Formula & Symmetry & Case & Theory & Remark & V/N [Å3/atom] \\
\hline
ordered Sn$_{0.25}$Ge$_{0.75}$ & No. 187 & +1% biaxial strain in the (0001) plane & r²SCAN & - & 26.2 \\
Fe$_2$MnPd$_2$Ni$_3$ & No. 25 & - & PBE & not the ground state & 12.8 \\
HfSSe & No. 187 & - & PBE+D3(BJ) & - & 22.7 \\
MnGaBO$_4$ & No. 37 & - & PBE+U & - & 12.7 \\